First-principles data

With HLE17, we obtain for ordered Sc$_{0.4}$In$_{0.4}$Ga$_{0.2}$N [R-3m] a conduction-band effective mass of 0.22 m0.
Calculations on Ba$_2$AuAs [R3m] with r²SCAN yield an atomic volume of 38 Å3/atom.
Calculations on PdRhIn$_2$ [P4/mmm] with r²SCAN yield a ρ(300 K) of 15 μΩ·cm.
With HSE, we obtain for Ba$_2$SrRuO$_6$ [R-3] (remark: not the ground state) an atomic volume of 15 Å3/atom.